DFT results

## AuVTe4 [C2/m]
r2SCAN+rVV10 results
formation energy: -0.2 eV/atom

## Np2O2S [#164]
DFT-r2SCAN results
formation energy: -3.1 eV/atom

## FeV3Sb2(PO4)6 [#1]
r2SCAN+U results
formation energy: -2.3 eV/atom

## NaLaCo4P4 [P4/mmm]
DFT-r2SCAN results
formation energy: -0.8 eV/atom

## Ti3WC4 [#139]
DFT-r2SCAN results
formation energy: -0.8 eV/atom

## NaPuSeS [R3m]
DFT-r2SCAN results
formation energy: -1.9 eV/atom

## Ti4Nb2C3As3 [#15]
DFT-r2SCAN results
formation energy: -1.0 eV/atom

## Ta2NiSe6 [C2/m]
r2SCAN+rVV10 results
formation energy: -0.8 eV/atom

## MnPd5Pt6 [#71]
DFT-r2SCAN results
formation energy: -0.2 eV/atom

## UTcNi2 [#123]
DFT-r2SCAN results
formation energy: -0.2 eV/atom

## La2NiN3 [#71]
DFT-r2SCAN results
formation energy: -1.0 eV/atom

## SrPt(PO4)2 [#12]
DFT-r2SCAN results
formation energy: -2.2 eV/atom

## KPaBr5 [#15]
r2SCAN+rVV10 results
formation energy: -1.7 eV/atom

## Rb2NaIrO6 [Fm-3m]
DFT-r2SCAN results
formation energy: -1.1 eV/atom

## CePm2ErN4 [#10]
DFT-r2SCAN results
formation energy: -1.8 eV/atom

## CsC2O2 [C2/m]
DFT-r2SCAN results
formation energy: -1.1 eV/atom